First-principles data

According to r²SCAN, Ni21Pt2B6 in Fm-3m has a magnetic moment of 0.11 μB/atom.
According to r²SCAN, LuScCoSi2 in C2/m has a mean Bader charge on lutetium atoms of 1.46 e, a mean Bader charge on scandium atoms of 1.54 e, a mean Bader charge on cobalt atoms of -0.78 e and a mean Bader charge on silicon atoms of -1.11 e.
At the HSE06 level, Li3TiV3O8 in C2/m shows a highest V on-site moment magnitude within atom-centered spheres of 1.51 μ_B.
At the r2SCAN+rVV10 level, Ba2SrAs in R3m shows a worst-axis resistivity scaling figure of merit ρ_0 × λ of 193 ×10⁻¹⁶ Ω m² and a degree of transport spin polarisation of 64 %.